Task: estimate the transition-state theory on RPBE with PBEsol's prefactor result for Fe adatom at a close-packed Nb(110) step (remark: the same calculation in r2SCAN+rVV10 missed its lab check on barriers; the adatom is metastable, as it's lower once it enters or rearranges the surface; the slab's magnetism may be an artefact).
Answer: hop frequency per pathway for crossing the descending step at 25 °C 1.7e-05 s⁻¹, hop frequency per pathway for crossing the descending step at 100 °C 0.049 s⁻¹, hop frequency per pathway for crossing the descending step at 250 °C 430 s⁻¹ and hop frequency per pathway for crossing the descending step at 400 °C 65000 s⁻¹

Q: What does transition-state theory on r²SCAN+rVV10 with PBEsol's prefactor give for Ir adatom at a close-packed V(110) step (remark: this method missed its lab check on barriers)?
A: The hop frequency per pathway for crossing the descending step at 25 °C is 6.7e-22 s⁻¹, the hop frequency per pathway for crossing the descending step at 100 °C is 3.3e-15 s⁻¹, the hop frequency per pathway for crossing the descending step at 250 °C is 1.4e-07 s⁻¹ and the hop frequency per pathway for crossing the descending step at 400 °C is 0.0024 s⁻¹.